| crystal | case | functional | remark | C_Q (e²qQ/h) of ¹⁷O [MHz] |
|---|---|---|---|---|
| InGaZnO4 in the amorphous state | O atom (bonded to 2 Ga and 1 Zn; 2.82 Å from the defect) at an O vacancy holding one H (charge +1; as H on metal; the missing O was bonded to 2 Ga and 1 Zn; nearest metals Ga at 1.9 Å, Zn at 2.4 Å, Ga at 2.9 Å, Ga at 3.0 Å and In at 3.5 Å) | HSE06 on r2SCAN geometries | such values missed their lab check; a learned potential made the glass | 5.93 |